Simulation summary

Task: estimate the DFT-PBEsol result for Cl substituting for Si at the Σ9 (221)[1-10] symmetric tilt grain boundary in fluorite CoSi2 (one solute atom per 1.27 nm²) (remark: not checked against measurements).
Answer: segregation energy from a substitutional site in bulk CoSi2 (negative if bound) (most stable site) -0.92 eV